DFT results

Formula; Symmetry; System; Method; Outward relaxation of surface Al atoms relative to the slab center [angstrom]
Mn2Al13 (011) surface; No. 2; Al termination above 2 Al; r²SCAN; -0.44